With r2SCAN+rVV10, we obtain for K3GaSb2(011) surface [Ibam, no. 72] a surface formation energy of 0.3 J/m2. Calculations on Cs2ThCl4F2(111) surface [C2/m, no. 12] with r2SCAN+rVV10 yield a surface formation energy of 0.2 J/m2. With DFT-r2SCAN, we obtain for Ti11Ta7Sn9C12(0001) surface [P31m, no. 157] a surface formation energy of 0.6 J/m2. With DFT-r2SCAN, we obtain for the (20-1) surface of La4Mg7Ge6 [C2/m] a surface formation energy of 0.9 J/m2. With DFT-r2SCAN, we obtain for Ba2AgScO4(110) surface [P4/mmm, no. 123] a surface formation energy of 0.8 J/m2. Calculations on the (110) surface of Cu2GeTe3 (copper germanium telluride) [Cc, no. 9] with r2SCAN+rVV10 yield a surface formation energy of 0.5 J/m2. With DFT-r2SCAN, we obtain for the (0001) surface of Ti2Ni5Pd [P3m1] (no spin) a surface formation energy of 1.6 J/m2. Calculations on LaNi6Ge4(0001) surface [P-6m2, no. 187] (no spin) with DFT-r2SCAN yield a surface formation energy of 1.4 J/m2. With DFT-r2SCAN, we obtain for the (110) surface of Mo3PtN [Pm-3m] a surface formation energy of 2.3 J/m2. Calculations on CsCuPd3Se4(11-20) surface [P3m1, no. 156] with r2SCAN+rVV10 yield a surface formation energy of 0.6 J/m2. Calculations on the (10-10) surface of BaCu4Si [P-6m2] with DFT-r2SCAN yield a surface formation energy of 0.9 J/m2. Calculations on the (130) surface of Ti2Cr2ZnSi7 [C2/c] with DFT-r2SCAN yield a surface formation energy of 1.5 J/m2. With DFT-r2SCAN, we obtain for La5Si3(101) surface [I4/mcm, no. 140] a surface formation energy of 0.9 J/m2. Calculations on CaReB4(110) surface [Pbam, no. 55] with DFT-r2SCAN yield a surface formation energy of 2.4 J/m2. Calculations on the (331) surface of Cs2NaInCl6 (cesium sodium indium chloride) [Fm-3m, no. 225] with r2SCAN+rVV10 yield a surface formation energy of 0.4 J/m2. With r2SCAN+rVV10, we obtain for Sr4AcAsSe4(111) surface [P4/nmm, no. 129] a surface formation energy of 0.6 J/m2.